Simulation summary

Within r2SCAN+rVV10, a loss peak (mostly the O-H stretch of OH bonded to Hf and Si) in the infrared difference spectrum (after less before, reacting groups only, field normal to the surface, 20 cm-1 line width) of the step Hf-O-H* + SiH3(NiPr2) → Hf-O-SiH3* + HNiPr2 (earlier: HfCl4 binds at O-H and loses Cl as HCl, then H2O replaces the grafted group's Cl with OH, releasing HCl (three times)) on hydroxylated (101) face of α-cristobalite SiO2 with 4.9 OH nm⁻² present as single silanols (1.6 nm² surface cell) (remark: not checked against measurements; the product may have lower forms) is found to have an IR int. loss (normalized per cell, height-matched single line) of 1.6 km/mol.
Within r2SCAN with half a core hole, an O atom (neighbours Ga at 1.87 Å (which has 4 O), Zn at 1.88 Å (4 O), Ga at 2.07 Å (5 O), Zn at 2.20 Å (4 O)) in low-density amorphous InGaZnO4 (5.53 g/cm³) (melt-quench model no. 2, without defects, 1 eV smearing, energy calibration from the experimental ZnO peak position) (remark: such values missed their lab check; a learned potential made the glass) is found to have an O K-edge absorption onset at a cross section of 0.25 Mb of 532.45 eV, a centroid energy of the O K-edge absorption spectrum between 528 and 548 eV of 539.07 eV, an energy of the 1st of 2 peaks in the oxygen K-edge X-ray absorption spectrum of 536.1 eV and an energy of the 2nd of 2 peaks in the O K-edge XANES of 540.8 eV.